Computed values

We ran LAK on r²SCAN geometries on an O atom (bonded to 3 In; 3.18 Å from the defect) at interstitial H (charge +1; as a hydroxyl; nearest metals In at 2.8 Å, In at 2.8 Å, Ga at 2.8 Å, In at 2.9 Å and Ga at 2.9 Å) in low-density amorphous structure of InGaZnO₄ at 4.75 grams per cubic centimetre (remark: such values missed their lab check; a learned potential made the glass) and found that its quadrupole coupling C_Q of ¹⁷O is 4.96 MHz.

When the reaction Mo(CO)6 → Mo(CO)5* + CO at a full inhibitor layer of acetic acid (bound by AcOH + OH* → C2H3O2* + H2O; 3.4 per nm²), less one molecule per cell, on a-SiO₂ with a surface OH coverage of 4.1 per nm² (lateral cell area 1.45 nm², under 10 Pa of gas) is calculated with transition-state theory on r²SCAN+rVV10 (remark: not checked against measurements; one patch of a glass that a learned potential made; the slab has a lower form; with estimated vibrations), the Arrhenius activation energy of the reaction from the adsorbed state (250 °C) is 1.39 eV, the log10 of the prefactor of the reaction from the adsorbed state in s⁻¹ (250 °C) is 13.1, the log10 of the rate constant of the reaction from the adsorbed state in s⁻¹ (250 °C) is -0.3, the log10 of the reverse rate constant in s⁻¹ (250 °C) is 9.6, the Arrhenius activation energy of desorption of the gaseous product (250 °C) is 0.11 eV and the log10 of the prefactor of desorption of the gaseous product in s⁻¹ (250 °C) is 13.5.

We ran PBEsol ΔSCF on r²SCAN+rVV10 geometries on a surface Hf atom (bonded to 6 O, and to N of the adsorbate; 1.5 Å below the adsorbate-free surface's top heavy atom) beside intact adsorbed HfCp(NMe2)3 on (1̄11)-oriented monoclinic HfO₂ after surface hydroxylation (2.3 × 10¹⁴ terminal and 2.3 × 10¹⁴ bridging OH groups/cm²) (surface coverage 0.76 nm⁻²) (remark: its lab check passed, but had no case like this; its calibration, in a metal, may not carry over; less sure for a transition metal in a compound) and found that its core-level Hf 4f7/2 binding energy (from the vacuum level of the adsorbate-free surface, calibrated to one measured line) is 21.07 eV.

When a surface Ru atom (bonded to 9 Ru, and to Cl of the adsorbate; 1.2 Å below the adsorbate-free surface's top heavy atom) beside intact adsorbed AlCl3 on Ru(0001)-p(2×2)-O (θ = 1/4, hcp sites) (surface coverage 0.99 nm⁻²) is calculated with RPBE ΔSCF on r²SCAN+rVV10 geometries (remark: its lab check passed, but had no case like this), the core-level Ru 3d5/2 binding energy (from the Fermi level, calibrated to one measured line) is 279.69 eV and the core-level Ru 3d5/2 binding-energy shift (relative to the substrate's own line) is -0.31 eV.

When a surface N atom (bonded to 2 H and Si, and to Si of the adsorbate; donating an H bond to N; 0.1 Å below the adsorbate-free surface's top heavy atom) beside intact adsorbed SiHCl3 on Si(100)-(2×1):H,NH₂ with one of each on every dimer and all NH₂ along the same edge of the row (surface coverage 0.85 nm⁻²) is calculated with HSE06 ΔSCF on r²SCAN+rVV10 geometries (remark: its lab check passed, but had no case like this), the core-level N 1s binding energy (from the vacuum level of the adsorbate-free surface, calibrated to one measured line) is 403.37 eV.